First-principles data

silicon-rich amorphous SiN:H network in which H makes up 13% of the atoms (Si52N56H16 cell), reaction Si-N + HCl → Si-Cl + H-N of one molecule with one Si-N bond, at one 1.76 Å bond picked for a low transition state, with the attacked Si bonded to 3 N and 1 Si, and the leaving N to 3 Si at angles of 106° and 117° to the bond by PBE0-D3(BJ) on r2SCAN+rVV10 geometries (remark: the glass is a bond-switching model; the highest of 2 saddles; the attacked bond doesn't fully break) → theoretical Γ-point band gap of the cell at the transition state 3.96 eV
AlN (aluminium nitride), Y_Al–O_N center, charge +1, atom: Y with 4 N at 2.14 to 2.87 Å and 1 O at 2.19 Å, part of the defect by r²SCAN → net Bader charge on Y in the ground state 1.98 e
PtAl2 (platinum dialuminide) (Fm-3m, cubic), La diffusing by the vacancy mechanism, on Al's site, paired with a vacancy of Al by optB86b-vdW on r2SCAN geometries (remark: not checked against measurements; may not be converged with the cell's size; the host rearranges differently round the pair and the lone vacancy) → solute–vacancy binding energy (positive = attractive) 1.40 eV
the third transition state in the aqueous cleavage of the Si-N bond of Si(NH2)2(OH)-NHSiH3 (a cluster model of silicon nitride) by OH⁻, 6 further explicit waters, etchant at 1 mol/L, associative path; at this point: H transfer by ωB97M-V/SMD//B3LYP-D4 → Wiberg bond index of the Si–N bond to the leaving group 0.68, intrinsic atomic orbital (IAO) charge on the Si center 1.74 e, intrinsic atomic orbital (IAO) charge of the departing nitrogen -1.17 e
gas-phase dissociative ionization e⁻ + AlH(NMe2) → AlH + NMe2⁺ (rearranged) + 2 e⁻ by CCSD(T)//ωB97X-D3(BJ) (remark: not checked against measurements) → 0 K thermochemical threshold energy 8.24 eV
Ru(0001), with a full layer of H in fcc hollows, F atom (bonded to Ru of the surface; F-surface Ru 2.10 Å) of reacted ClF3 (split into ClF2 (on Ru) and F (on Ru)), coverage 0.99 per nm² by RPBE ΔSCF on r2SCAN+rVV10 geometries (remark: not checked against measurements; other products may be lower) → ΔE_B(F 1s) + Φ(adsorbate-free surface), relative to the average over 3 F bonded to Cl in gaseous ClF3 -5.62 eV
Si (elemental silicon) (Fd-3m, cubic), Al on Si's site at the perfect 60° dislocation, Burgers vector 1/2⟨110⟩, line along ⟨110⟩, glide plane (111), core structure: glide set, with a 5/7 ring and its core atoms paired along the line, one defect per 15.4 Å of line by HSE06 on r2SCAN geometries (remark: not checked against measurements) → lowest-formation-energy charge state in the dislocation core, E_F at midgap -1 e, equilibrium charge state q in the bulk for E_F = E_VBM + E_g/2 -1 e
GaN capped with Si3N4 on its polar surfaces, N atom (bonded to 3 Si at 1.79 to 1.82 Å; 2.3 Å from the defect's centre; 4.8 Å into the amorphous Si3N4 from the interface at the Ga face (0001) of GaN) at an N vacancy (charge +1; 3.7 Å into the amorphous Si3N4 from the interface at the Ga face (0001) of GaN) in a stack by PBEsol ΔSCF on HSE06 geometries (remark: atoms' shifts narrowly missed their lab check; one small model of the interface; includes a wider rearrangement of the stack; a lower structure may be missing; includes this model's interface dipole) → N 1s BE shift (reference: mean line position inside defect-free GaN) 0.62 eV, initial-state (IS) core-level shift ΔE_IS of N 1s, with the mean binding energy inside the defect-free GaN taken as zero 0.06 eV, final-state shift ΔE_fin(N 1s) relative to the defect-free GaN interior mean 0.56 eV
one Cl atom on isolated single-layer h-BN with a tetravacancy (N + 3 nearest neighbours) whose 6 rim atoms are O-substituted, at the transition state for passing through by r2SCAN+rVV10 → highest harmonic wavenumber of the guest with the sheet frozen 233 cm⁻¹, guest harmonic frequency ω (mode 2 in descending order, sheet held rigid) 222 cm⁻¹, 3rd highest harmonic frequency of the guest with the sheet frozen, imaginary given as negative -114 cm⁻¹
HfZrO4 (Pc), C on O's site, on the O site with 2 Hf + 2 Zr neighbours at a mean 2.19 Å, and after taking an electron on the O site with 2 Hf + 2 Zr neighbours at a mean 2.19 Å, net spin 0 μB at charge +4 and 1 μB at charge +3, in a metastable form at charge +3 by DD-r2SCAN (remark: it has rearranged away from the named sites; from an extrapolated curve; such values missed their lab check) → structural relaxation energy of the q = +3 state from the atomic positions of the q = +4 state 1.23 eV, Huang–Rhys S of the final charge state +3 after a vertical transition at the geometry of charge state +4 47
InGaZnO4 (indium gallium zinc oxide) (P2/m, monoclinic), Sn_Ga–Li_Zn center, Ga and Zn ordered in rows, charge +1, spin 1/2, about C1 symmetry, nucleus: In with 6 O at 2.15 to 2.24 Å, 4.61 Å from the atom with the most spin by r2SCAN on HSE06 geometries → quadrupolar coupling constant C_Q of ¹¹⁵In 189 MHz, spin-up minus spin-down electron count in the atom's Voronoi cell -0.001 electrons
an As vacancy near the interface of Al2O3 on Ga-terminated GaAs(001), 1.7 Å into the GaAs from interface 1, the upper cation-terminated (001) face of GaAs against Al2O3, at a site bonded to 4 Ga by HSE (remark: one site in one model; the defect moves or rebonds away from this site) → M_tot (spin) for charge state 0 1 μB, shortest Ga-Ga distance across the vacancy in charge state 0 2.38 Å, highest Hirshfeld atomic spin density, on As, q = 0 0.18 μB
clean (110) surface of molybdenum, band of the antisymmetric N-C stretch of CH3 bonded to N (mixed with the rock of CH3 bonded to N; one mode per cell) at the reacting site after the step SiMe3(NMe2) → SiMe3* + NMe2*, 1.1 nm² cell by rev-vdW-DF2 (remark: the product may have lower forms) → d_avg of the bonds involved in the stretching mode 1.473 Å
glassy ZnSnO3, reaction Zn-O + H2O → Zn-OH + H-O of one molecule with one Zn-O bond, at one 2.06 Å bond picked as typical, with the attacked Zn bonded to 4 O, and the leaving O to 3 Zn and 1 Sn at angles of 86°, 109° and 118° to the bond, at the transition state by r2SCAN+rVV10 (remark: a learned potential made the glass; other bonds change too) → imaginary frequency (rest of the glass fixed) 112 cm⁻¹, Zn–O distance (attacked atom to leaving atom) 2.71 Å, interatomic distance from the attacked Zn center to the O of the reacting molecule 2.79 Å, separation between the incoming molecule's O and the transferred H 0.98 Å, distance between the leaving O and the transferred H 1.98 Å
SiCl4 adsorbed on Si-terminated CoSi2(111) precovered with 2.7 Me-amd per nm², 1.49 nm² cell, Me-amd: N,N'-dimethylacetamidinate by optB88-vdW//rev-vdW-DF2 (remark: the same calculation in rev-vdW-DF2 missed its lab check on clean surfaces; the layer has a lower arrangement that the search missed; the clean surface's cell may differ in width) → change in adsorbate binding energy from the clean surface (positive = weakened, negative = strengthened) -0.58 eV
RhCl(CO)2* → Rh(CO)2* + Cl* on Rh(111) precovered with 15.9 Zn/nm², 1.01 nm² cell by r2SCAN+rVV10//rev-vdW-DF2 (remark: the same calculation in rev-vdW-DF2 missed its lab check on clean surfaces' barriers; it may split as it lands; the slab's lower magnetic state isn't used) → reaction barrier measured from the adsorbed reactant 0.02 eV